Within r2SCAN+rVV10, the reaction Ge-S + HCl → Ge-Cl + H-S of one molecule with one Ge-S bond in GeS₂ with an amorphous structure (in the cleavage product of an individual 2.35 Å Ge–S bond chosen for a low-lying transition state, target Ge bearing 2 S, departing S shared by 2 Ge, bridging angle 83°) (remark: a learned potential made the glass; the attacked bond doesn't fully break) is found to have a Bader charge on Ge at the site of attack of 0.97 e, a Bader charge on the leaving S atom of -0.35 e, a net Bader charge on the reacting molecule's Cl of -0.59 e and a QTAIM charge of the transferred H atom of 0.03 e. The reaction Ge-Se + H2O → Ge-OH + H-Se of one molecule with one Ge-Se bond in amorphous GeSe (at one 2.52 Å bond picked for a low transition state, with the attacked Ge bonded to 3 Se, and the leaving Se to 2 Ge at an angle of 89° to the bond, before the molecule comes) was studied in r2SCAN+rVV10 (remark: a learned potential made the glass), where its Bader charge on Ge at the site of attack equals 0.71 e and its Bader charge on the leaving Se atom equals -0.58 e.